DFT results

An O atom (bonded to 1 In, 1 Ga and 1 Zn at 1.86 to 2.11 Å) in InGaZnO4 (amorphous, low density, 5.24 g/cm³) (non-defective cell, melt-quench realization 1) was studied in r2SCAN meta-GGA (remark: such values missed their lab check; a learned potential made the glass), where its electric quadrupole coupling constant C_Q of the O-17 nucleus equals 4.78 MHz and its quadrupolar asymmetry equals 0.79.